LDA run on Ca2PI in R-3m, (11-20) surface, 12.9 Å film (remark: doubtful: it includes the strain energy of another functional's geometry) finished: surface energy per unit area = 0.81 J m-2
GGA-PBE run on Al2GaPAs2(100) in Imm2, No. 44, 4.0 Å thin film finished: ionization energy = 5.53 eV
SCAN run on RuOs3GeSn3 in P1, No. 1 (remark: doubtful: it includes the strain energy of another functional's geometry) finished: mixing energy relative to Ru4GeSn3 and Os4GeSn3 in the R3 structure = -8.672 meV per atom
SevenNet-l3i5+D3(BJ) (machine-learned potential) run on AlGaMgS4 in R3m, No. 160, atomically thin sheet, 2-layer stack finished: cleavage energy = 0.59 J m-2
GGA-PBE run on Ge7C in P-43m, No. 215 finished: B_0 = 73 GPa
PBE+D3(BJ) run on TaWSe4 in C2/m finished: E_f = -0.67 eV per atom
r²SCAN run on In2AlNAs2(100) in Imm2, No. 44, 7.7 Å thin film (remark: doubtful: it includes the strain energy of another functional's geometry) finished: surface energy per unit area = 0.40 J m-2
optB88-vdW run on NiSBr in Pmmn, sheet, 2 layers finished: work function = 5.50 eV
HSE06@PBE run on GaAlP2(11-20) in P3m1, No. 156, 5.8 Å thin film finished: ionization energy = 6.17 eV
optB86b-vdW run on Ti2PtPdSi2(100) in Pmn21, No. 31, 5.7 Å thin film (remark: doubtful: it includes the strain energy of another functional's geometry) finished: surface energy per unit area = 2.51 J m-2
GGA-PBEsol run on Zr3Si3N8 in R3, No. 146 finished: density = 4.786 g/cm^3, average distance from each atom to its closest neighbor = 1.808 Å, length of lattice vector a = 9.183 Å, c-axis length = 6.698 Å, average distance from Zr to its 4 nearest neighbors = 2.102 Å
EAM (force field) run on L12 PdPt3 finished: cell volume per atom = 14.9 Å³/atom
PET-MAD-S 1.6+D3(BJ) (machine-learned potential) run on WMoS2Se2 in P3m1, No. 156, Te dopant on a S site (Te_S) (next to 3 W), 1 of 8 replaced finished: ΔE_sub = 1.45 eV
GGA-PBEsol run on MoSn3O8 in Cmmm, No. 65, P dopant on an O site (P_O) (site 1 of 3), 6.25% P doping finished: length of lattice vector a = 6.885 Å, b = 6.774 Å, c-axis length = 6.584 Å, avg. dopant–NN distance (3 neighbors) = 2.419 Å, change in cell volume per atom = 6.203 %
r²SCAN run on SrAuSi3(100) in I4mm, No. 107, 8.9 Å thin film finished: work function = 3.80 eV
GGA-PBEsol run on ZrSiC2 in P63mc (remark: without LO-TO splitting) finished: highest Γ-point phonon frequency = 802 cm^-1
HSE06@PBE run on CdZnTe2, (110)-cut slab, thickness ≈ 9 Å, S substituted for the outermost Te finished: calculated direct band gap = 1.803 eV
MACE-MPA-0 (machine-learned potential) run on LuScTaNbO8 in P2 finished: cell volume per atom = 12.4 Å³/atom
GGA-PBE run on Hf5TiC6 in C2/m, (100) surface, 9.7 Å film finished: work function = 2.97 eV
LDA run on PbFCl-type ZrOS(100), 9.0 Å thin film finished: calculated band gap E_g = 1.56 eV
GGA-PBEsol run on Bi4O4IBr3 in Pm, No. 6 finished: orientationally averaged electronic relative permittivity ε_r,∞ = 7.118, n_∞ (orientational average) = 2.668
GGA-PBE run on Ru3Cu3Al2 in R-3m finished: D(E) averaged from about 0.4 eV below to about 0.4 eV above E_F = 0.685 states/eV per atom
MACE-MPA-0 (machine-learned potential) run on In2Ga3AlAsP5 in Cm, No. 8 finished: E_f = -0.36 eV per atom
GGA-PBEsol run on HfTiO4(001) in P2/c, No. 13, 7.6 Å thin film finished: ionization energy = 6.11 eV
GGA-PBEsol run on Fe2PtNi in Pmmm, No. 47 finished: E_f = -0.12 eV per atom
GGA-PBE run on Hf2ZrTiO8 in P-42m, No. 111, neutral Ti interstitial (Ti_i), 24-atom host supercell, chemical potentials taken from the elemental phases (remark: doubtful: it includes the strain energy of another functional's geometry) finished: formation enthalpy = 2.18 eV
r²SCAN run on D022 TiAl3 finished: D(E) averaged from about 0.2 eV below to about 0.2 eV above E_F = 0.400 states/eV per atom, ⟨v_F⟩ = 5.020 10⁵ m/s
WC run on HfGeO4(001) in P2/c, No. 13, 7.4 Å thin film finished: calculated band gap E_g = 2.55 eV
MACE-MPA-0 (machine-learned potential) run on Li3TlTe3 in Pm-3m, No. 221 finished: Voigt–Reuss–Hill shear modulus = 10.45 GPa, VRH Young's modulus = 28.02 GPa, elastic stiffness c11 = 51.10 GPa, elastic stiffness c12 = 18.53 GPa, elastic stiffness c44 = 7.70 GPa
GGA-PBEsol run on B2 KCl(110) in Pm-3m, No. 221, 16.3 Å thin film finished: ionization energy = 5.58 eV; vs experiment: KCl (Fm-3m): ionisation energy = 8.72 eV (photoelectric threshold)
GGA-PBE run on CuPt-ordered InGaAs2, neutral As-on-Ga antisite (As_Ga), 28-atom host supercell, chemical potentials taken from the elemental phases finished: formation enthalpy = 1.61 eV
r²SCAN run on TiNbCo4 in F-43m, No. 216 finished: D(E) averaged from about 0.4 eV below to about 0.4 eV above E_F = 1.156 states/eV per atom, DOS spin polarization near E_F = 5.15 %, max. atomic spin moment m_s = 1.410 Bohr magnetons